DFT results

Fe2Ir(110) surface (space group I4/mmm)
functional: r²SCAN
work function: 4.91 eV

Ni3Sn2(302) surface (space group Pnma), spin-unpolarized
functional: r²SCAN
work function: 4.69 eV

Y3Cu2Ga(01-14) surface (space group P-3m1)
functional: r²SCAN
work function: 3.47 eV

Th3Cd2C(061) surface (space group Cmmm)
functional: r²SCAN
work function: 3.14 eV

Sr2CuSi3(111) surface (space group Fmmm)
functional: r²SCAN
work function: 3.04 eV

InGe2Te3(011) surface (space group Immm)
functional: r²SCAN+rVV10
work function: 4.23 eV

Mn6CoRu(221) surface (space group Cmmm)
functional: r²SCAN
work function: 4.54 eV

HfMoAl6(101) surface (space group P4/mmm)
functional: r²SCAN
work function: 4.25 eV

D019 WIr3 (space group P63/mmc), (0001) surface
functional: r²SCAN
work function: 5.42 eV

TmRuPO(102) surface (space group P4/nmm)
functional: r²SCAN
work function: 4.20 eV

La6Rh3Pd(20-1) surface (space group P2_1/m)
functional: r²SCAN
work function: 2.91 eV

Ca2Er3Te6(131) surface (space group C2/m)
functional: r²SCAN+rVV10
work function: 3.25 eV

CaCu5-type LaCu5(30-31) surface (space group P6/mmm)
functional: r²SCAN
work function: 3.55 eV

Sr3ZnIn(100) surface (space group P2_1/m)
functional: r²SCAN
work function: 2.62 eV

TiMo3 (space group Immm), (013) surface
functional: r²SCAN
work function: 3.82 eV

Ba3Zn2Sb4(10-1) surface (space group C2/m)
functional: r²SCAN+rVV10
work function: 3.58 eV